We ran r2SCAN+D3(BJ) on an atomically thin sheet of WMoS₃Se (Pmc2₁, orthorhombic) (3 layers) (remark: doubtful) and found that its ionization potential is 5.81 eV.